DFT results

When the reaction Mo(CH2CHCH2)Cp(CO)2* + O* → Mo(CH2CCH2)Cp(CO)2* + OH* on Mo(321) is calculated with optB88-vdW//rev-vdW-DF2 (remark: the same calculation in rev-vdW-DF2 missed its lab check; the barrier may be far too high, as the path may not begin at the reactant's lowest pose; only an estimate, as no saddle converged), the activation barrier from the separately adsorbed reactants is 1.72 eV.

When the reaction CH2CHCHCH2* + O* → CH2CHCHCH* + OH* on Ru(10-15) is calculated with RPBE//rev-vdW-DF2, the activation barrier from the separately adsorbed reactants is 2.22 eV.